DFT results

When tetragonal Mg3Sc4Al (P4/mmm) is calculated with MS-B86bl, the computed band gap is 0.00 eV.